## reduced-density amorphous InGaZnO4 (ρ = 5.53 g cm⁻³), In atom (bonded to 4 O; 3.44 Å from the defect) at an O vacancy holding two H (charge +2; as one H on metal and a hydroxyl; the missing O was bonded to 1 In, 1 Ga and 1 Zn; nearest metals Zn at 1.9 Å, In at 2.1 Å, Ga at 2.7 Å, Zn at 3.4 Å and Zn at 3.4 Å)
r²SCAN results
remark: not checked against measurements; a learned potential made the glass; without the cell's charged background, about 0.2 eV higher per unit of positive charge; with the core hole its sign may differ
initial-state contribution to the In 1s binding energy shift from the average over In atoms in the defect-free film: 0.26 eV
initial-state contribution to the In 1s binding energy shift, referenced to the same atom with no defect present: 0.01 eV

## appearance of H⁺ from gaseous OCH2CF3 under electron impact (co-products: CF3CHO + 2 e⁻), parent molecule: 2,2,2-trifluoroethoxyl radical
PBE0-D3(BJ)//ωB97X-D3(BJ) results
remark: not checked against measurements
0 K thermochemical threshold energy: 14.79 eV

## BPSG with an atomic ratio B:P:Si = 3:2:14 (modeled as Si28B6P4O75), one CH4 molecule, closest guest–host pair H···O at 2.45 Å, in one cell's bottleneck centred 2.88 Å from the nearest atom of the glass without the guest
transition-state theory on r2SCAN+rVV10 results
remark: not checked against measurements; the glass is a bond-switching model; bonds of the glass change; the gas only turns or shifts at the saddle; counted from a lower form of the glass; uncertain by an order of magnitude or more; a real film may be far more permeable
log10(P in mol/m/s/Pa) for the given cell, dilute-gas regime, 25 °C: -32.1
log10(P in mol/m/s/Pa) for the given cell, dilute-gas regime, 200 °C: -25.4
log10(P in mol/m/s/Pa) for the given cell, dilute-gas regime, 400 °C: -21.9
log10(P in mol/m/s/Pa) for the given cell, dilute-gas regime, 900 °C: -18.2

## clean amorphous Al2O3, MoCl5 adsorbed on a full inhibitor layer of (dimethylamino)trimethylsilane (bound by SiMe3(NMe2) → SiC4H12N* + CH3*; 0.9 per nm²), slab cell with a surface area of 1.11 nm²
rev-vdW-DF2//r2SCAN+rVV10 results
remark: not checked against measurements; includes a rearrangement of the surface; one patch of a glass that a learned potential made
adsorption energy for molecular (undissociated) adsorption, negative if favorable: -1.28 eV

## unsupported 3-cation-layer HfO2 (111) slab cleaved from the centrosymmetric orthorhombic Pbcn phase, bare slab, Miller indices for a 4.9 × 5.7 × 5.2 Å cell
HSE06 on r2SCAN+rVV10 geometries results
remark: not checked against measurements; it may have no barrier to the lower form; only metastable; the k-mesh can miss a band edge
ionisation energy I (mean of top and bottom faces): 7.75 eV
E_vac − E_CBM averaged over both faces: 2.23 eV
calculated energy band gap (counting any surface states): 5.52 eV

## amorphous SiO2 with 4.1 OH per nm², reaction O-[C3H9Si]* + Ir(acac)3 → O-Ir(acac)2* + [C3H9Si]acac (Ir(acac)3 = tris(acetylacetonato)iridium) at a full inhibitor layer of (dimethylamino)trimethylsilane (bound by SiMe3(NMe2) + H* → SiC3H9* + C2H7N; 2.8 per nm²), less one molecule per cell,, 1.45 nm² cell, gas at 10 Pa
transition-state theory on rev-vdW-DF2//r2SCAN+rVV10 results
remark: not checked against measurements; a higher saddle may lie on the way; one patch of a glass that a learned potential made; the slab has a lower form; with estimated vibrations
log10 k_fwd (k_fwd in s⁻¹, adsorbed reactant) at 250 °C: -21.7

## amorphous 1:2:1 indium-gallium-zinc oxide, Ga atom (bonded to 5 O; 2.56 Å from the defect) at interstitial H (charge -1; as a hydroxyl; nearest metals Ga at 2.5 Å, Ga at 2.6 Å, Ga at 2.9 Å, Ga at 3.0 Å and Zn at 3.2 Å)
LAK on r2SCAN geometries results
remark: such values missed their lab check; a learned potential made the glass; metals trap two of the electrons, and in HSE06 such forms are almost never as stable as charge +1
NQCC C_Q for Ga-71: -12.7 MHz

## amorphous 5:1:3 indium-gallium-zinc oxide, In atom (with a share of the trapped electrons; neighbours O at 2.10, 2.11, 2.28 and 2.30 Å; nearest metal In at 2.80 Å; 2.7 Å from the defect) at interstitial H (charge -1; as a hydroxyl; nearest metals Ga at 2.4 Å, Ga at 2.6 Å, Zn at 2.6 Å, In at 2.7 Å and In at 2.8 Å)
r²SCAN results
remark: such values missed their lab check, which had only other elements; a learned potential made the glass; it may ionize in a larger cell; metals trap two of the electrons, and in HSE06 such forms are almost never as stable as charge +1; includes a lasting rearrangement of the glass
¹¹⁵In quadrupolar coupling constant C_Q: 275 MHz
electric field gradient asymmetry parameter: 0.38

## Si (Fd-3m) doped with 0.781 at.% substitutional Bi (3.9×10²⁰ cm⁻³), without spin-orbit coupling, periodic arrangement of neutral dopant atoms, undoped bulk r2SCAN cell dimensions
LAK on r2SCAN geometries results
remark: not checked against measurements
EF − EC (undoped host with the same number of electrons in jellium): 0.158 eV

## rutile cell of 8 TiO2 formula units with 1 Ti replaced with Sc and 1 Li inserted interstitially, minimum-energy configuration among those examined, no residual stress, sp. gr. P1, rutile parent-cell axes (a ≤ b)
PBEsol results
remark: not checked against measurements
length of lattice vector a: 4.618 Å
unit cell parameter b: 4.752 Å
c-axis length: 2.953 Å
cell volume per formula unit: 32.39 Å3
greatest deviation of any interaxial angle from 90°: 1.6 deg

## AlN [P63mc], ordered alloy with Zn on 1 of 8 Al sites, wurtzite structure, neutral Al7ZnN8 cell of symmetry P3m1, in tension along [0001], other stresses relaxed
r²SCAN results
volumetric strain at a tensile strain of 1%: 0.5 %
volumetric strain at a tensile strain of 2.5%: 1.4 %
volumetric strain at a tensile strain of 5%: 3.1 %
volumetric strain at a tensile strain of 7.5%: 5.0 %
volumetric strain at a tensile strain of 10%: 6.9 %
volumetric strain at a tensile strain of 12.5%: 9.1 %

## gaseous Bi(iBu)Cl2
PBE0-D3(BJ) results
dipole moment: 4.25 D
HOMO level: -7.38 eV
calculated HOMO-LUMO separation: 5.57 eV
zero-point vibrational energy: 323.8 kJ/mol
S°(298 K): 446 J/(mol K)
harmonic vibrational frequency of the most intense IR band: 318 cm^-1

## bare TiN(100) surface, reaction [C5H7O2]* + TiCl4 → Cl* + [C5H7O2]TiCl3* at a full inhibitor layer of acetylacetone (enol) (bound by Hacac → C5H7O2* + ½ H2; 3.4 per nm²), slab cell with a surface area of 1.78 nm²
r2SCAN+rVV10 results
remark: not checked against measurements; in the adsorbed product the ligand only bridges to the surface; other bonds change too
reaction energy to the adsorbed products, relative to the separated reactants: -0.76 eV

## isolated neutral Si–Tl atom pair, lowest-energy electronic solution found, classical scattering integral over the repulsive part of the pair potential, energy as ECM
scalar-relativistic PBE0 results
remark: not checked against measurements
MTCS at 100 eV: 4.17 Å²
MTCS at 300 eV: 2.59 Å²
MTCS at 1000 eV: 1.37 Å²
MTCS at 3000 eV: 0.688 Å²

## gas-phase ion-pair formation e⁻ + GeH2(iBu) → GeH2⁻ + iBu⁺ (rearranged) + e⁻
B2GP-PLYP-D3(BJ)//ωB97X-D3(BJ) results
remark: not checked against measurements
0 K thermochemical threshold energy: 7.53 eV

## [Cu(CHO2)(H2O)5]⁺ cation in water, octahedral, doublet, ligand bound by 1 carboxyl O; ligand, in any protonation state: formate
B3LYP-D4/C-PCM with 12 explicit outer waters results
avg. d(Cu–O_carboxyl): 2.008 Å
mean Cu–O(aqua) distance: 2.188 Å
number of hydrogen bonds donated to outer-sphere water molecules: 9
number of hydrogen bonds accepted from outer-sphere water molecules: 6